First-principles data

amorphous 1:2:1 indium-gallium-zinc oxide, O atom (neighbours Ga at 1.89 Å (which has 4 O), Zn at 1.95 Å (4 O), Zn at 1.99 Å (4 O); 2.45 Å from the defect) with the most spin in its sphere at interstitial H (charge 0; as H on metal; nearest metals Zn at 1.6 Å, Ga at 2.6 Å, Zn at 3.2 Å, Ga at 3.4 Å and In at 3.4 Å)
functional: HSE06 on r2SCAN geometries
remark: a learned potential made the glass; the structure isn't a minimum in HSE06; this form is never the stable one in HSE06
one-third of the trace of the ¹⁷O hyperfine tensor: -58.0 MHz
smallest-magnitude principal component of the oxygen-17 hyperfine interaction: -12.0 MHz
¹⁷O hyperfine principal value (intermediate in magnitude): -12.0 MHz
¹⁷O hyperfine principal value (largest in magnitude): -152 MHz

W adatom on free-standing O-doped 1H-TaS2 monolayer (one upper-face S replaced by O)
functional: r2SCAN+rVV10 on rev-vdW-DF2 geometries
remark: not checked against measurements; noisy, as this method makes the sheet falsely magnetic
through-layer migration barrier for an atom landing on the upper face, relative to its landing site: 3.00 eV
ΔE‡ for upward passage through the sheet, relative to the landing site on the lower face: 3.22 eV

the reaction CO* → C* + O* on Al-terminated RuAl(100)
functional: harmonic transition-state theory on optB88-vdW//rev-vdW-DF2
remark: the same calculation in rev-vdW-DF2 missed its lab check on barriers
log₁₀ of the forward rate constant kf (s⁻¹) at 200 °C: 5.3
log₁₀ of the forward rate constant kf (s⁻¹) at 300 °C: 6.3
log₁₀ of the forward rate constant kf (s⁻¹) at 400 °C: 7.0
lg(k_rev/s⁻¹) at 300 °C, site-normalised, unit coverages: 2.1
reactive sticking coefficient at 300 °C (log10): -1.7

free-standing (011) slab of monoclinic (P21/c) HfO2 with 8 cation layers, 37 Å² surface cell, 2 H2O added to each of the top and bottom faces
functional: r2SCAN+rVV10
remark: not checked against measurements; sensitive to the arrangement of H
unsigned vacuum potential jump ΔV_vac between opposite faces: 0.01 eV
shift in bulk-based ionization potential from the bare-slab value (averaged over both surfaces): 0.42 eV

Hf0.5Zr0.5O2:Co (Pca2₁, 6.25% cation-site substitution, 3.12% of O sites vacant for charge balance), stress-free, Hf15Zr15Co2O62 SQS supercell, one configuration
functional: r2SCAN+rVV10
⟨ε^S⟩, static relative permittivity: 23.0
static relative permittivity εr along the long axis a at constant strain: 19.9
static dielectric constant along b at fixed strain: 23.9
static dielectric constant along the polar c axis at fixed strain: 25.3

Si(111) with one Si-H bond per outermost atom, of which 5.2 per nm² are converted to Si-Cl, recoil ejection of SiCl from the surface, SiCl group with 3 Si–Si bonds to the solid and its Si at 2.07 Å below the outermost atom, launched as a whole along the outward normal, 1.15 nm² surface cell, T = 0 K
functional: DFT-r2SCAN
remark: this method missed its lab check on differences between elements' cohesive energies
unrelaxed binding energy of SiCl (cost of removal as a neutral unit, all atoms fixed): 6.21 eV

a-In-Ga-O (cation ratio In:Ga = 2:1), H atom (of a hydroxyl; nearest O at 1.016 and 1.54 Å; its O has Ga at 1.91 Å (which has 4 O), Ga at 1.95 Å (5 O)) at interstitial H (charge +1; as a hydroxyl; nearest metals Ga at 2.3 Å, Ga at 2.5 Å, In at 2.7 Å, In at 3.1 Å and In at 3.3 Å)
functional: HSE06 on r2SCAN geometries
remark: such values missed their lab check, which had only other elements; a learned potential made the glass; includes a lasting rearrangement of the glass
NQCC C_Q for ²H: 0.156 MHz
electric field gradient asymmetry parameter: 0.15

Ruddlesden-Popper Sr4Ti3O10 with 1 Sn for Ti in 2 formula units, stress-free, space group C2/m, the ideal Ruddlesden-Popper cell's axes a ≤ b, single domain at 0 K and fixed strain
functional: DFT (LDA)
remark: the same calculation in r2SCAN+rVV10 missed its lab check
Tr(ε_static)/3: 73.2
εa(0): 92.2
zero-frequency dielectric constant for E ∥ b: 92.2
static dielectric constant along c: 35.1

aqueous cleavage of the Si-O bond of Si(OSiH3)2(SiH3)-OSiH3 (a cluster model of silicon's native oxide) by F⁻, 3 additional explicit H₂O, etchant at 1 mol L⁻¹, associative reaction path
functional: PBE0-D3(BJ)/SMD//B3LYP-D4
remark: this method missed its lab check
ΔG of the reactant complex vs. separated reactants (25 °C): 43.4 kJ mol⁻¹
relative Gibbs energy of the intermediate adduct (25 °C, separated reactants taken as zero): 38.0 kJ mol⁻¹
ΔG(isolated reactants → transition state 2) for cleavage of the Si–O bond at 25 °C: 74.8 kJ mol⁻¹
Gibbs free energy change from the separated reactants to the product complex at 25 °C: 45.8 kJ mol⁻¹

orthorhombic titanium disilicide (space group No. 70), freestanding 0.64 nm thick membrane with (001) surface orientation, made, 3-atomic-layer slab with an ordered overlayer of 5.1 F atoms per nm² adsorbed on its upper surface, axes chosen so that a < b < c
functional: RPBE on rescaled r2SCAN geometries
remark: this method missed its lab check on elements' work functions
average work function of the top and bottom surfaces: 4.81 eV

regular Si-O bond near the interface of nitrided SiO2 on Si(001), 0.9 Å into the amorphous SiO2 from interface 1, total charge 0, reaction: among the atoms of Si-O + H2, a step that breaks H-H and forms Si-H and O-H
functional: DFT-r2SCAN
remark: one path at one site in one model; a more direct path may be much lower; a higher saddle may be missing; only H's modes are counted, with one too many at the saddle; not checked against measurements
change in forward barrier height due to zero-point energy, for hydrogen: 0.224 eV
zero-point energy contribution to the forward reaction barrier for deuterium: 0.158 eV
ZPE correction to the reverse activation energy (H): -0.013 eV
zero-point energy correction to the reverse barrier for deuterium: -0.009 eV
zero-point energy contribution to ΔE of reaction, with hydrogen: 0.237 eV
difference in zero-point energy between products and reactants, with deuterium: 0.167 eV

fluorine-covered α-cristobalite SiO2(101) at 4.9 F atoms/nm², etch step (*O)SiF3 + HF(g) → *OH + SiF4(g) (HF breaking the last Si-O back bond; once the site has reacted with 2 HF), 1.63 nm² surface cell
functional: r2SCAN+rVV10
highest occupied eigenvalue of the reacted slab, referenced to the vacuum level, with no gas-phase products present: -9.11 eV
vacuum-referenced energy of the slab's lowest unoccupied state after reaction and desorption of any volatile product: -2.33 eV
change in supercell dipole along the outward surface normal, from the pre-reaction surface to the post-reaction surface free of gaseous products: -0.04 e Å

ZnInGaO4 (space group R3m), Fe on Ga's site, ordered model, charge +1, 4 unpaired electrons, no free-carrier scattering, 1e20 defects/cm³
functional: HSE06 (partly with r2SCAN force constants) + T-matrix and Boltzmann transport
remark: the same calculation in r2SCAN missed its lab check on dopants that give free carriers; the defect's scattering is probably a little low; leaves out scattering by the defect's spin or reorientation; the change in the bonds probably reaches beyond the atoms calculated; the real, disordered material conducts heat much less well
phonon thermal conductivity normal to the c-axis at 300 K: 27.0 W m⁻¹ K⁻¹
lattice thermal conductivity along the c axis at 300 K: 19.2 W m⁻¹ K⁻¹

amorphous 5:1:3 indium-gallium-zinc oxide, Zn atom (bonded to 4 O; 2.45 Å from the defect) at interstitial H (charge -1; as a hydroxyl; nearest metals Zn at 2.4 Å, Zn at 2.5 Å, In at 2.5 Å, In at 2.9 Å and In at 3.3 Å)
functional: LAK on r2SCAN geometries
remark: such values missed their lab check; a learned potential made the glass; it may ionize in a larger cell; metals trap two of the electrons, and in HSE06 such forms are almost never as stable as charge +1; includes a lasting rearrangement of the glass
QCC C_Q for Zn-67: 18.4 MHz

otherwise H-terminated Si(001)-(2×1), reaction H* + Cl* → HCl(g) (recombinative desorption) at neighbouring atoms of two dimers in one row (Si-H and Ge-Cl), 2.36 nm² surface cell
functional: RPBE//r2SCAN+rVV10
remark: r2SCAN+rVV10 missed its lab check on barriers; a lower path may exist; the saddle may be that of another motion
forward activation energy: 2.37 eV
reverse barrier from the adsorbed products: 0.00 eV
energetic span of the reaction path, desorption included (largest rise from any state to a later one): 2.37 eV

a-In-Ga-O (cation ratio In:Ga = 3:1), metal with a share of the trapped electrons at an O vacancy (charge 0)
functional: DFT-r2SCAN
remark: such values missed their lab check, which had only other elements; a learned potential made the glass; some sites may ionize in a larger cell; some sites aren't minima in HSE06; some sites include a lasting rearrangement of the glass
average magnitude of C_Q = e²qQ/h for ¹¹⁵In over 16 sites where the species is In: 233 MHz
¹¹⁵In quadrupole coupling e²qQ/h (C_Q), smallest magnitude among 16 sites occupied by In: 111 MHz
upper end of the range of ¹¹⁵In C_Q magnitudes at 16 indium sites: 392 MHz
1σ variation over 16 In sites in the unsigned ¹¹⁵In NMR quadrupolar coupling C_Q: 72 MHz
mean absolute nuclear quadrupole coupling constant C_Q of indium-115 across the 3 sites with 3 bonded oxygen neighbours: 329 MHz
mean absolute nuclear quadrupole coupling constant C_Q of indium-115 across the 8 sites with 4 bonded oxygen neighbours: 226 MHz